First-principles data

Q: What does transition-state theory on PBEsol with r²SCAN+rVV10's prefactor give for an isolated Pt adatom on Pt(111) biaxially compressed by 1.5% (remark: not checked against measurements)?
A: The rate per path of hopping in the easiest direction (25 °C) is 1.1e+07 s⁻¹, the rate per path of hopping in the easiest direction (100 °C) is 1.2e+08 s⁻¹, the rate per path of hopping in the easiest direction (250 °C) is 2e+09 s⁻¹ and the rate per path of hopping in the easiest direction (400 °C) is 9.4e+09 s⁻¹.

Q: What does scalar-relativistic PBE0 give for an isolated pair of neutral Rb and In atoms (lowest electronic state found, relative to the separate atoms) (remark: not checked against measurements)?
A: The interaction energy (1.3 Å apart) is 66.48 eV, the interaction energy (1.4 Å apart) is 46.31 eV, the interaction energy (1.5 Å apart) is 32.53 eV, the interaction energy (1.6 Å apart) is 23.02 eV, the interaction energy (1.8 Å apart) is 11.74 eV and the interaction energy (2 Å apart) is 6.077 eV.

Q: What does r²SCAN on HSE06 geometries give for Ga at the Zn position adjacent to a Zn vacancy in zincite (ZnO) (charge 0, spin 1/2, about C1 symmetry, nucleus: Zn with 4 O at 1.94 to 2.00 Å, 2.0 Å from the atom with the most spin)?
A: The quadrupole coupling eQVzz/h of ⁶⁷Zn is 12.9 MHz and the net spin on the atom (in its Voronoi cell) is 0.011 electrons.

Q: What does transition-state theory on optB88-vdW//r²SCAN+rVV10 (no better than guessing on published processes) give for the initial uptake of (2,4-dimethylpentadienyl)(ethylcyclopentadienyl)ruthenium after the inhibitor (dimethylamino)trimethylsilane (100 Pa; a layer with a one-molecule gap in each cell wherever it stays, which leaves SiOCH with none) on bare Cu(111) against SiOCH (modelled by methylated amorphous SiO2 with 2.8 Si-CH3 and 1.4 OH per nm²) (10 Pa precursor partial pressure) (remark: r2SCAN+rVV10 missed its lab check on sticking probabilities; first steps on ideal surfaces, not a film's selectivity; one patch of a glass that a learned potential made; the slab may have a lower form; this approach missed its lab check on selectivity; uptake on Cu(111) may be too high; uptake on SiOCH may be too low)?
A: The log10 of the uptake rate on Cu(111) over that on SiOCH (250 °C) is 2.1 and the log10 of the uptake rate on Cu(111) over that on SiOCH (350 °C) is 1.4.

Q: What does DD-PBE0 give for an O vacancy filled by one H in amorphous Ga2O3 (remark: a learned potential made the glass; not checked against measurements; leaves out levels buried in the valence band)?
A: The standard deviation over sites of the filled Kohn-Sham defect level (charge -1) is 0.57 eV.

Q: What does r2SCAN meta-GGA give for interstitial H near the a-SiO2/a-InGaZnO4 interface in structure model 2 (0.4 Å inside a-SiO2 from interface 2, coordinated by 1 O (q = +1) or 1 Zn (q = -1)) (remark: one site in one model; shallow levels aren't counted; its depth differs with its charge)?
A: The stable charge across the gap of amorphous InGaZnO4 is 1 e.

Task: estimate the ωB97M-V/SMD//B3LYP-D4 result for the aqueous cleavage of the Ge-Si bond of Ge(SiH3)F2-SiH3 (a cluster model of SiGe) by F⁻ (3 further explicit waters, etchant at 1 mol/L, associative path) (remark: this method missed its lab check).
Answer: Gibbs energy of the third intermediate relative to the separated reactants (with the bond broken and a new group on the center, 25 °C) 124.6 kJ/mol and Gibbs energy of the product complex relative to the separated reactants (25 °C) -31.1 kJ/mol

Task: estimate the transition-state theory on optB88-vdW//r²SCAN+rVV10 result for the reaction O-H* + HfCp(NMe2)3 → O-Hf(C5H5)(NMe2)2* + HNMe2 (HfCp(NMe2)3 = (cyclopentadienyl)tris(dimethylamido)hafnium) at a full inhibitor layer of butylphosphonic acid (bound by BuPO3H2 + OH* → PC4H10O3* + H2O; 3.4 per nm²), less one molecule per cell, on amorphous SiO2 with 4.1 OH per 100 Å² of surface (1.45 nm² periodic slab, gas held at 10 Pa) (remark: not checked against measurements; a spectator ligand has slipped on or left its metal; one patch of a glass that a learned potential made; the slab has a lower form; with estimated vibrations).
Answer: log10 of the rate constant of the reaction from the adsorbed state in s⁻¹ (250 °C) -0.9

Task: estimate the LAK on r²SCAN geometries result for hexagonal GaN (P63mc) with Si substituting for 6.25% of the Ga atoms (2.7×10²¹ cm⁻³) (regularly spaced neutral dopants, constrained to the pristine r2SCAN cell, no SO coupling) (remark: not checked against measurements).
Answer: shift on doping of the lowest level into which the valence band edge splits -0.727 eV, spectral weight of the lowest level into which the valence band edge splits 7 %, shift on doping of the second-lowest level into which the valence band edge splits -0.073 eV and spectral weight of the second-lowest level into which the valence band edge splits 83 %

Task: estimate the optB88-vdW//r²SCAN+rVV10 result for the reaction Hf(NMe2)4 → C8H23HfN4* + H* (by C-H scission; Hf(NMe2)4 = tetrakis(dimethylamido)hafnium) at a full inhibitor layer of pyridine (bound by pyridine → C5H4N* + ½ H2; 4.7 per nm²) on bare copper(111) (in-plane cell area 1.48 nm²) (remark: not checked against measurements; the inhibitors move aside, over an unknown barrier).
Answer: transition-state energy (relative to the separated reactants) 1.88 eV and activation barrier (from the adsorbed state) 2.70 eV

Q: What does PBE0-D3(BJ)//ωB97X-D3(BJ) (ωB97X-V for some structures) give for the product complex of the gas-phase ligand exchange MoOF4 + AlH3 → MoH(O)F3 + AlH2F (singlet) (remark: not checked against measurements)?
A: The enthalpy at 298 K relative to the separated reactants is -232.0 kJ/mol.

Q: What does HSE06 on r²SCAN geometries give for an O atom (bonded to 1 Ga and 2 Zn at 1.86 to 1.99 Å) in amorphous phase of InGaZnO4 (270 K/ps quench) (defect-free, melt-quenched sample 3) (remark: such values missed their lab check; a learned potential made the glass)?
A: The quadrupole coupling C_Q of ¹⁷O is 4.95 MHz.

Task: estimate the optB88-vdW//rev-vdW-DF2 result for an adlayer of NO on Al/Sc-terminated Al3Sc(111) (1.16 nm² cell) (remark: not checked against measurements).
Answer: mean adsorption energy per adsorbate (negative if bound) (0.9 per nm²) -3.31 eV and mean adsorption energy per adsorbate (negative if bound) (3.4 per nm²) -3.35 eV

Q: What does r2SCAN meta-GGA give for the Si vacancy on the Os/Si-terminated (110) surface of CsCl-type OsSi (unreconstructed surface) (remark: not checked against measurements; this ideal face wouldn't be stable in equilibrium; uses lower magnetic states in which it wasn't relaxed)?
A: The Vineyard attempt frequency (across [001]) is 6.1 THz and the magnitude of the saddle's imaginary frequency (across [001]) is 3.5 THz.

Q: What does r²SCAN-D4//ωB97X-D3(BJ) give for the process SnCl2(AsH3)(g) + e⁻ → SnCl(AsH3)(g) + Cl⁺(g) + 2e⁻ (remark: not checked against measurements)?
A: The thermochemical threshold energy at 0 K is 17.00 eV.

Task: estimate the r²SCAN+rVV10 result for the reaction Si-N + NH3 → Si-NH2 + H-N of one molecule with one Si-N bond in hydrogenated amorphous silicon nitride (SiN:H) with 20% H (modelled as Si44N62H26) (at one 1.78 Å bond picked for a low transition state, with the attacked Si bonded to 1 H and 3 N, and the leaving N to 3 Si at angles of 107° and 120° to the bond) (remark: this method missed its lab check on reaction energies; the glass is a bond-switching model).
Answer: reaction energy (from the free gas and the empty glass, negative if favourable) -0.77 eV